formula  system  theory  remark  stable charge across the gap of Si0.75Ge0.25 [e]
O vacancy near the interface of SiO2 on Si-strained Si0.75Ge0.25(001)  distance from interface 1 into the amorphous SiO2: 5.6 Å  TASK  one site in one model; shallow levels aren't counted  0.00